[r²SCAN] Ti2TcCo [Fm-3m, No. 225]: energy of formation = -0.51 eV/atom
[r²SCAN] Co3CuGa4 [Pmmm, No. 47]: energy of formation = -0.14 eV/atom
[r2SCAN+rVV10] Ti2Pd2Pt [Cmcm]: energy of formation = -0.79 eV/atom
[r²SCAN] TlNi3S3 [P63/m]: energy of formation = -0.44 eV/atom
[r²SCAN] TiTa3B4 [Pmm2, No. 25]: energy of formation = -0.91 eV/atom
[r²SCAN] GeSi2O6 [C2, No. 5]: energy of formation = -2.59 eV/atom
[r2SCAN+rVV10] Ba6SrZr(BO3)6 [R-3, No. 148]: energy of formation = -3.15 eV/atom
[r²SCAN] HgV4O10 [C2/m, No. 12]: energy of formation = -2.32 eV/atom
[HSE] HgZn2Te3 [Cc]: energy of formation = -0.50 eV/atom
[r²SCAN] FeIr3 [Pm-3m]: energy of formation = -0.08 eV/atom
[r²SCAN] CeOs2RhB2 [Cmmm, No. 65]: energy of formation = -0.55 eV/atom
[r²SCAN] orthorhombic perovskite LuCoO3: energy of formation = -2.59 eV/atom
[r2SCANh] Sr8MnHf7N16 [C2/m]: energy of formation = -1.44 eV/atom
[r²SCAN] dhcp La, nonmagnetic calculation: energy of formation = 0.00 eV/atom
[r²SCAN] Sc5Ni2Bi [I4/mcm, No. 140]: energy of formation = -0.48 eV/atom
[B3LYP] Cu8Sn3MoS12 [P1]: energy of formation = -0.45 eV/atom
[r²SCAN] TiW23Rh48 [Pm, No. 6]: energy of formation = -0.28 eV/atom
[GGA-PBEsol] Al3TiN4 [Pm-3m, No. 221]: energy of formation = -1.35 eV/atom
[r2SCAN+U+rVV10] BiGaO3 [Pnma, No. 62]: energy of formation = -1.74 eV/atom
[GGA-PBEsol] SrCu2O4 [I4_1/a, No. 88]: energy of formation = -1.34 eV/atom
[r²SCAN] Lu2IrGa8 [P4/mmm, No. 123]: energy of formation = -0.54 eV/atom
[revTPSS] ThCo2Ni3 [Cmmm]: energy of formation = -0.26 eV/atom
[r²SCAN] La4N3F [R-3m]: energy of formation = -1.93 eV/atom
[r²SCAN] Fe5Ni2 [C2/m, No. 12]: energy of formation = -0.04 eV/atom